DFT results

hexagonal LiO (P63/mmc) by DFT (LDA) (remark: doubtful: it includes the strain energy of another functional's geometry) => formation enthalpy -1.63 eV atom⁻¹ [measured: formation enthalpy = -632.62 kJ/mol for Li2O2 (hexagonal, 298 K)]
Si2CGe (R3m) by DFT-r2SCAN (remark: doubtful: it includes the strain energy of another functional's geometry) => formation enthalpy 0.37 eV atom⁻¹
CrB-type ZrNi, (001) slab, film thickness 6.1 Å by DFT-PBE => average nearest-neighbor distance 2.580 Å, extent of the slab's atomic coordinates along the surface normal 3.874 Å, min. internuclear distance 2.568 Å
AlN (Fm-3m), Ge substituting for Al, 1 in 16 by optB86b-vdW (remark: doubtful: the moment doesn't fit the electron count, so bands are partly filled on this k-mesh) => net μ_spin per cell 0.551 Bohr magnetons, highest spin magnetic moment among all atomic sites 0.191 Bohr magnetons
CdHgSSe (P3m1) by DFT-PBE => lattice constant a 4.307 Å, c lattice constant 7.047 Å, crystallographic density Dx 6.220 g/cm3, average nearest-neighbor distance 2.617 Å, min. internuclear distance 2.596 Å
2H-GaS, atomically thin sheet, 2 monolayers by vdW-DF2 => electron affinity χ 4.96 eV
tetragonal NaS₂ (I-42d, No. 122), (110) slab, film thickness 3.4 Å by HSE06@PBE => electron affinity χ 2.51 eV
monoclinic CoAl₇ (P2/m, No. 10) by DFT-PBEsol (remark: without LO-TO splitting) => top zone-centre optical mode 409 cm^-1